Calculated properties

At the r²SCAN+rVV10 level, a top Cu atom (originally bonded to 4 Cl) carrying 1 dmae (the surface has 1 Cl fewer; dmae = 2-dimethylaminoethoxide) on CuCl2(001) (1.67 nm² cell) (remark: a lower magnetic state may exist) shows a q_Bader(Cu) of 1.05 e, a total ligand charge from Bader analysis of -0.31 e, an outward movement of the Cu atom of 1.40 angstrom, a shortest bond distance from the Cu atom to the surface of 2.32 angstrom and a number of remaining Cu–surface bonds of 3.